Calculated properties

Ge migration by the interstitial mechanism in WSe2 (P63/mmc) (bulk 2H, charge +2) was studied in hybrid DFT (HSE06) (remark: r2SCAN's barrier changed by -0.14 eV from the smaller supercell to the larger, so it may not be converged in the cell's size), where its (0 0 1) in-plane migration barrier equals 1.11 eV.
Germanium substituting for arsenic (GeAs) in diarsenic triselenide (No. 62) (4c lattice site at (0.05, 0.25, 0.17) in reduced coordinates) was studied in hybrid DFT (HSE06) (remark: The perfect crystal gains by a distortion that a defect or a carrier set off in another calculation, so it is probably unstable at 0 K, and these numbers are for the undistorted form), where its (+1/-1) transition level above the valence band equals 0.56 eV and its (+1/-1) transition level below the conduction band equals 0.72 eV.
A (10-12)-oriented surface of CeAuGe (No. 186) (Ge termination above Au and 2 Ce) was studied in DFT (r2SCAN), where its WF equals 3.71 eV.
Within r2SCAN with HSE06 band edges, a native hydrogen interstitial (H_{i}) in KNa2O(OH) (No. 107) (defect formation energy minimized over growth conditions) (remark: further charges may be stable) is found to have an E_form (E_F at midgap) of 0.15 eV.
Within r2SCAN+rVV10, the (010) surface of SnSiS3 (P21/c) (ending in Sn over S and S) is found to have a specific surface energy of 0.40 J/m^2.
Within DFT (r2SCAN), the strontium–vacancy complex (SrLa–VLa) in A-type lanthanum sesquioxide is found to have a pair binding energy (energy cost of separating the pair) for Sr_{La}⁻¹ + V_{La}⁻³ -> (Sr_{La}–V_{La})⁻⁴ of -0.28 eV.
MnV2TeO7 (No. 2) was studied in r2SCAN+U, where its net magnetization equals 0.64 μB per atom.
Within r2SCAN+U, a random alloy of Y2MoTiO7 (No. 88) is found to have a mixing energy of 5.9 meV atom⁻¹, a regular-solution coefficient of the mixing energy of 0.130 eV per shared site, a net magnetic spin moment μ_spin of 0.18 μB per atom, a ρ_calc of 5.42 g/cm^3 and a departure of the cell volume from Vegard's law (positive if larger) of 0.1 %.
F on S's site in NaInSnS4 (I-4) was studied in hybrid DFT (HSE06) (remark: further charges may be stable), where its (+1/-1) transition level above the valence band equals 2.21 eV and its (+1/-1) transition level below the conduction band equals 0.96 eV.
An interstitial aluminum atom (Al_{i}) in B-ditantalum pentoxide was studied in DD-RSH-CAM, where its (+3/+2) triple donor level above the valence band equals 4.72 eV and its (+3/+2) triple donor level below the conduction band equals 0.99 eV.
Within DFT (r2SCAN), the (110) surface of WN (Pm-3m) (ending in half a plane of W2N2 over WN) is found to have a half the trace of the surface stress tensor (tensile positive) of 1.6 N/m.
A (001)-oriented surface of cobalt tetraborate (No. 63) (a half layer of O termination above a half layer of B, a half layer of O and CoB2O3, from the bulk band edges) was studied in r2SCAN+U, where its ionization energy equals 6.92 eV.